- Mn$_{6}$Ta$_{3}$Zr$_{2}$Hf (space group Cmmm): PBEsol (remark: doubtful: it relaxed to a cell whose proportions differ from the given one's by over 8%) mixing enthalpy with respect to P4/mmm HfTaMn$_{2}$ and P4/mmm ZrTaMn$_{2}$ 0.313 meV atom⁻¹, Poisson's ratio ν$_{H}$ in the Hill approximation 0.320, polycrystalline longitudinal sound velocity 5.225 km/s, shear sound speed (polycrystalline) 2.687 km/s, Debye temperature Θ$_{D}$ from the average sound velocity 366.7 K